Simulation summary

[HSE06+D3(BJ)] C₂Cl₁₆Si₆ [#2]: computed smallest direct gap = 5.936 eV
[SG4] TiRu₂RhAl₂ intermetallic [#99]: density of states within about 0.2 eV of the Fermi level = 0.344 states/eV per atom